Simulation summary

hydroxylated wurtzite ZnO(0001), with 5.6 bridging OH per nm², surface Zn atom (bonded to 4 O; 1.3 Å below the adsorbate-free surface's top heavy atom) beside the adsorbed product of the step O-H* + GaCl3 → O-GaCl2* + HCl, coverage 0.92 per nm² / r²SCAN ΔSCF on r²SCAN+rVV10 geometries (remark: its lab check passed, but had no case like this; the slab has an unscreened polarization field; the slab's own field lowers the top's lines by roughly 0.2 eV against the substrate's; the product may have lower forms) / Zn 2p3/2 CLS relative to the substrate component 0.69 eV / Zn 2p3/2 core-level shift excluding final-state screening, relative to the same line of the substrate 0.48 eV